DFT results

Task: estimate the RPBE on r2SCAN geometries result for Ta impurity in hexagonal zirconium diboride (ZrB2) (#191) (rich limits set by the pure elements or spontaneous vacancies, ignoring other compounds) (remark: the same calculation in r2SCAN missed its lab check; may not be converged with the cell's size; this route is in doubt).
Answer: equilibrium activation energy Q for diffusion via Zr vacancies in the Zr-rich limit, measured from its lowest-energy site 11.39 eV and B-rich equilibrium activation enthalpy of diffusion via V_Zr, with its most stable site as the zero of energy 8.40 eV

Q: What does PBEsol on r2SCAN geometries give for In impurity in cubic zirconium monocarbide (ZrC) (#225) (rich limits set by the pure elements or spontaneous vacancies, ignoring other compounds) (remark: the same calculation in r2SCAN missed its lab check; this route is in doubt)?
A: The equilibrium activation energy Q for diffusion via Zr vacancies in the Zr-rich limit, measured from its lowest-energy site is 10.53 eV and the C-rich equilibrium activation enthalpy of diffusion via V_Zr, with its most stable site as the zero of energy is 8.80 eV.